Task: estimate the RPBE on rescaled PBEsol geometries result for the ledge along [011] on the (100)-oriented surface of nickel [Fm-3m] (no reconstruction, monolayer-high) (remark: the same calculation in r2SCAN+rVV10 missed its lab check).
Answer: isolated-ledge energy per unit length extrapolated from vicinal surfaces with 3.7–13.5 Å wide terraces 63.2 meV/Å